[r2SCAN+U] triclinic Pt4Cu4La16PbBa7O40 (P1, no. 1): D_calc = 7.52 g/cm3, ΔE vs. competing phases = 15 meV atom⁻¹
[DFT-r2SCAN] tetragonal intermetallic LiAg3 (I4/mmm, no. 139): D_calc = 8.28 g/cm3, ΔE vs. competing phases = -3 meV atom⁻¹, cohesive energy of the solid = 2.66 eV/atom, electronic density of states at the Fermi level N(E_F) = 0.27 per eV per atom